Calculated properties

(001) ε-NTi2 surface, 7.5 Å film
functional: PET-MAD-S 1.6 (machine-learned potential)
surface energy σ: 2.9 J m-2

(11-20) rhombohedral Cs2O surface (R-3m), 6.4 Å film
functional: LDA
surface energy σ: 0.4 J m-2

(100) anti-ThCr2Si2-type BiLa2O2 surface, 4.1 Å film
functional: SevenNet-l3i5 (machine-learned potential)
surface energy σ: 0.6 J m-2

(11-20) rhombohedral AlBN2 surface (R3m), 7.1 Å film
functional: rSCAN
remark: doubtful: it includes the strain energy of another functional's geometry
surface energy σ: 1.5 J m-2